Task: estimate the LDA result for MgPd2Al (Fm-3m, cubic).
Answer: cell volume per atom 14.3 Å^3/atom